Calculated properties

crystal, space group, method, remark, ΔHf [eV/atom], measured
Hg2B, #136, GGA-PBE, -, 0.82, -
Mg2CdZnO4, #123, RPBE, doubtful: it includes the strain energy of another functional's geometry, -1.65, -
ZnIn2GeO6, #187, r²SCAN, doubtful: it includes the strain energy of another functional's geometry, -1.66, -
rhombohedral LaAlO3, -, GGA-PBE, -, -3.28, formation enthalpy -3588 kJ/mol for La2Al2O6 (298 K)
Mg2CdZn5S8, R3m, LAK, doubtful: it includes the strain energy of another functional's geometry, -1.22, -
B2Te5, I4/m, PET-OMat-S (machine-learned potential), -, 0.20, -
HfTaN2, P4/mmm, PW91, doubtful: it includes the strain energy of another functional's geometry, -1.50, -
Cs2Tl2BrCl5, #107, r²SCAN, doubtful: it includes the strain energy of another functional's geometry, -1.52, -
Y2Sc2AlN5, R3m, PW91, doubtful: it includes the strain energy of another functional's geometry, -1.85, -
GeBiInS4, #160, rev-vdW-DF2, -, -0.47, -
TiGeO4, Cmmm, GGA-PBEsol, -, -2.46, -
InCuH2O2, #115, DFT-LDA, doubtful: it includes the strain energy of another functional's geometry, -0.68, -
AlGa2N3, P3m1, PET-OMat-S (machine-learned potential), -, -0.83, -
Zr3Nb2Al3, #193, GGA-PBEsol, -, -0.37, -
ordered Hf0.5Zr0.5O2, #115, r²SCAN, doubtful: it includes the strain energy of another functional's geometry, -3.83, -
Cr6PAs5, #155, GGA-PBEsol, -, -0.20, -
Mg5ZnO6, Amm2, MACE-MPA-0 (machine-learned potential), -, -2.58, -
Ba2ZrPbO6, P4/mmm, GGA-PBE, doubtful: it includes the strain energy of another functional's geometry, -2.45, -
beta-Ag3VO4, -, GGA-PBE, -, -1.08, -
YInN2, #123, GGA-PBE, -, -0.67, -
Hg2SSe, P3m1, PET-OMAD-S+D3(BJ) (machine-learned potential), -, -0.18, -
ScGe2NbO8, I-4, GGA-PBEsol, -, -2.45, -
Na3Mn4Ge4, I-43m, GGA-PBE, -, 0.00, -
NiRhAl2, P4/mmm, DFT-LDA, -, -0.88, -
GaAl2N2As, #119, PBE+D3, doubtful: it includes the strain energy of another functional's geometry, -0.49, -
CuI, #225, r2SCAN+D3(BJ), -, -0.15, "CuI (marshite, F-43m): formation enthalpy -0.351 eV/atom (298 K)"
scheelite-type HfSiO4, -, TPSS, doubtful: it includes the strain energy of another functional's geometry, -3.22, "HfSiO4 (hafnon (zircon structure), I41/amd): formation enthalpy -2050.6 kJ/mol (298 K, drop solution calorimetry)"
AgCu2N, P4/mmm, PET-OMat-S (machine-learned potential), -, 0.34, -
Ta2O5, Pbam, SevenNet-0 (machine-learned potential), -, -2.82, Ta2O5 (phase not stated): formation enthalpy -486 kcal/mol (298 K)
NaLiNb2O6, #146, GGA-PBEsol, doubtful: it includes the strain energy of another functional's geometry, -2.59, -
AlSb, -, GGA-PBE, -, -0.18, formation enthalpy -50.2 kJ/mol
ScB3N4, #44, rVV10, -, -0.53, -